With PBEsol, we obtain for In2Fe5Si (Fmmm) (remark: not the ground state) a formation energy of 0.0 eV per atom.